TiPdGe in P31m, Ta-on-Ti substitution (TaTi), 1 in 9 by HSE06 → substitution energy 0.83 eV
Cd5SSe3Te(11-20) in R3m, 8.6 Å film by HSE12s → theoretical smallest direct gap 2.189 eV